Simulation summary

We ran r²SCAN+rVV10 on Br₆InY in C2, #5 (at 300 K) and found that its median phonon mean free path for heat conduction is 15 nm, its median group velocity of heat-carrying phonons is 1.3 km s⁻¹ and its median lifetime of the phonons responsible for heat conduction is 10 ps.